Calculated properties

With r2SCAN, we obtain for the Pt-Cu compound Pt<sub>3</sub>Cu<sub>4</sub> (C2/m, No. 12) an E<sub>f</sub> of -0.13 eV per atom.
Calculations on the titanium chromium nitride Ti<sub>5</sub>Cr<sub>3</sub>N<sub>8</sub> (P4mm, No. 99) with r2SCAN yield a bulk modulus of 279 GPa.
Calculations on Th<sub>2</sub>NBiO (I-4m2, No. 119) with MACE-MPA-0 (machine-learned potential) yield a bulk modulus of 91 GPa.
With WC, we obtain for the D019 MoCo<sub>3</sub>(0001) surface (8.1 Å film) (remark: doubtful: it includes the strain energy of another functional's geometry) a surface formation energy of 2.99 J m-2.
With r2SCAN, we obtain for a neutral vacant Cd site (VCd) (site 2 of 4) in ordered CdS<sub>0.75</sub>Te<sub>0.25</sub> (Pm, No. 6) (32-atom cell) (remark: doubtful) a total spin magnetic moment of the cell of 0.306 μB and a largest single-site spin moment (m<sub>max</sub>) of 0.054 μB.
With PET-MAD-S 1.6 (machine-learned potential), we obtain for the Pt-Cu compound PtCu<sub>8</sub> (I4/mmm, No. 139) a G<sub>Hill</sub> of 55.69 GPa, a VRH Young's modulus of 148.1 GPa, a stiffness matrix element C11 of 240.8 GPa, a stiffness matrix element C12 of 75.02 GPa, a stiffness matrix element C13 of 120.5 GPa and a stiffness matrix element C33 of 189.1 GPa.
Calculations on the (10-10) surface of Nb-Cu-Al compound Nb<sub>2</sub>Cu<sub>3</sub>Al (P6<sub>3</sub>/mmc, No. 194) (8.5 Å film) with HSE06 yield a DOS near E<sub>F</sub> (about ±0.2 eV) of 0.452 states/eV per atom, a DOS spin polarization near E<sub>F</sub> of 3.32 % and a largest single-site spin moment (m<sub>max</sub>) of 0.501 μB.
Calculations on the (001) surface of Ta-Mo compound Ta<sub>3</sub>Mo (P2<sub>1</sub>/m, No. 11) (11.0 Å film) with r2SCAN yield a ⟨d<sub>NN</sub>⟩ of 2.681 angstrom, a film thickness measured between the outermost atomic centers of 9.860 angstrom and a smallest interatomic separation of 2.600 angstrom.